Computed values

formula & space group & system & theory & remark & result \\
\hline
RuCl3⁺ + F + 2e⁻ channel in electron ionization of gaseous RuFCl3 & - & - & ωB97M-V//ωB97X-D3(BJ) & not checked against measurements; a ground state's spin is unsure & thermodynamic threshold (T = 0 K) 12.93 eV \\
5-layer stack of BN in Ab Bc Ab Ca Ac stacking & - & site order: bottom to top, uppercase = anion & LDA & not checked against measurements & in-plane lattice constant held at the single-layer value 2.489 Å; electrostatic potential difference (vacuum above minus vacuum below) -147.4 mV; out-of-plane dipole moment per unit area P_2D (positive upward) -1.305 pC/m \\
bare Co(0001) & - & ordered monolayer of the phosphonic acid C8H19O3P (R-PO(OH)2 → RPO3* + H2, R = octyl), 3.81 molecules per nm², 1 per cell & rev-vdW-DF2 & not checked against measurements & ΔE$_{rxn}$ per molecule (vs uncoated surface + gas, negative if favourable) -1.51 eV; monolayer formation energy per unit area from the uncoated surface and the gas (negative if favourable) -5.8 eV/nm²; bare-substrate work function 5.22 eV \\
the gas-phase dissociation P(OEt)3 → P(OEt)2 + OEt & - & - & PBE0-D3(BJ)//ωB97X-D3(BJ) & not checked against measurements; a structure keeps a stray imaginary mode & ΔE$_{diss}$(0 K) 3.69 eV \\
gaseous SiF(NH2)3 & - & name: triaminofluorosilane & r²SCAN-D4//ωB97X-D3(BJ) & not checked against measurements & vertical IE 8.98 eV; IE_ad 8.59 eV \\
B at the Σ11 (113)[1-10] symmetric tilt grain boundary in fcc Rh & - & one solute atom per 0.84 nm² & PBEsol & only its sign in r2SCAN was checked against measurements & change in ideal work of separation per segregant atom, Rice-Wang thermodynamic model, segregant at its most favourable site on either fracture surface (negative if embrittling) -0.03 eV \\
zinc-blende GaAs & F-43m & Br on As's site, charge +2, no free-carrier scattering, 1e20 defects/cm³ & r²SCAN + T-matrix and Boltzmann transport & this method missed its lab check on dopants that give free carriers; the defect's scattering is probably a little low & lattice contribution to the thermal conductivity at 200 K 33.7 W/(m·K); lattice contribution to the thermal conductivity at 400 K 19.5 W/(m·K); lattice contribution to the thermal conductivity at 600 K 13.7 W/(m·K) \\
a-In–Ga–Zn–O with cation ratio In:Ga:Zn = 5:1:6 & - & Zn atom (bonded to 5 O; 3.89 Å from the defect) at an O vacancy holding two H (charge +2; as one H on metal and a hydroxyl; the missing O was bonded to 2 In and 1 Ga; nearest metals Ga at 1.7 Å, In at 2.1 Å, Zn at 3.2 Å, In at 3.3 Å and Zn at 3.4 Å) & r²SCAN & not checked against measurements; a learned potential made the glass; without the cell's charged background, about 0.2 eV higher per unit of positive charge; with the core hole its sign may differ & initial-state contribution to the Zn 1s binding energy shift from the average over Zn atoms in the defect-free film 0.03 eV; initial-state Zn 1s core-level binding energy shift relative to the same atom in the defect-free structure 0.20 eV \\
Ta & Im-3m & in tension along [221], other stresses relaxed & r²SCAN & past the first instability in r2SCAN & lateral strain normal to both the tensile axis and [1-10] at 22.5% elongation -8.6 %; lateral strain normal to both the tensile axis and [1-10] at 25% elongation -9.6 %; lateral strain normal to both the tensile axis and [1-10] at 27.5% elongation -10.4 %; lateral strain normal to both the tensile axis and [1-10] at 30% elongation -11.8 %; lateral strain normal to both the tensile axis and [1-10] at 32.5% elongation -13.3 %; lateral strain normal to both the tensile axis and [1-10] at 35% elongation -15.1 % \\
single Ta-for-Al substitution 4.4 Å under the mixed Al–Ir termination of IrAl(110) & - & - & r²SCAN+rVV10 on rescaled rev-vdW-DF2 geometries & the same calculation in rev-vdW-DF2 missed its lab check on pure metals & substitutional formation energy E$_{form}$ (Ta supplied by solid tantalum, Al removed to solid aluminum) 1.48 eV \\
reaction Mo((CH3)3CN)(N(CH3)2)2* → Mo((CH3)3CN)(N(CH3)2)* + N(CH3)2* on Mo(110) & - & - & rev-vdW-DF2 & this method missed its lab check & forward barrier E$_{a}$,fwd, referenced to the adsorbed reactant 0.58 eV \\
interstitial O$_{2}$ molecule in 3:1:1 amorphous In-Ga-Zn oxide (ratio In:Ga:Zn) & - & site bordering a void, geometry at charge 0: spin-triplet O$_{2}$, both O atoms without metal bonds & HISS & a learned potential made the glass; not checked against measurements, and a related check on crystals missed; one site in one model; includes a lasting rearrangement of the glass & defect correlation energy U_eff -0.05 eV \\